DFT results

At the LAK on r2SCAN geometries level, an O atom (bonded to 1 In, 1 Ga and 1 Zn; to 1 In, 1 Ga and 2 Zn without the defect; 3.98 Å from the defect) at interstitial H (charge +1; as a hydroxyl; nearest metals Ga at 2.5 Å, Zn at 2.6 Å, Zn at 2.8 Å, In at 2.9 Å and In at 2.9 Å) in amorphous In-Ga-Zn-O (In:Ga:Zn = 2:3:1) (remark: such values missed their lab check; a learned potential made the glass) shows a quadrupole coupling C_Q of ¹⁷O of 4.58 MHz.
According to DFT-r2SCAN, an O atom (bonded to 3 In and 1 Zn at 1.88 to 2.24 Å) in amorphous In-Ga-Zn-O (In:Ga:Zn = 4:1:1) (defect-free, quenched sample 7) (remark: such values missed their lab check; a learned potential made the glass) has a quadrupole coupling C_Q of ¹⁷O of -1.12 MHz and a field-gradient asymmetry η of 0.44.
At the HSE06 on r2SCAN geometries level, an O atom (bonded to 2 Ga and 1 Zn; 3.56 Å from the defect) at interstitial H (charge +1; as a hydroxyl; nearest metals Zn at 2.2 Å, Ga at 2.3 Å, Zn at 2.4 Å, Zn at 2.6 Å and Ga at 2.6 Å) in non-crystalline Ga-Zn oxide of metal composition Ga:Zn = 1:1 (remark: such values missed their lab check; a learned potential made the glass) shows a quadrupole coupling C_Q of ¹⁷O of 6.54 MHz.
According to HSE06 on r2SCAN geometries, an O atom (bonded to 2 In and 2 Ga; to 2 In and 1 Ga without the defect; 2.50 Å from the defect) at an O vacancy holding one H (charge -1; as H on metal; the missing O was bonded to 1 In, 1 Ga and 1 Zn; nearest metals In at 1.9 Å, Ga at 2.0 Å, Zn at 2.4 Å, In at 2.5 Å and Ga at 3.0 Å) in amorphous In-Ga-Zn-O (In:Ga:Zn = 3:2:1) (remark: such values missed their lab check; a learned potential made the glass; it may ionize in a larger cell; metals trap two of the electrons, and in HSE06 such forms are almost never as stable as charge +1; includes a lasting rearrangement of the glass) has a quadrupole coupling C_Q of ¹⁷O of -1.88 MHz.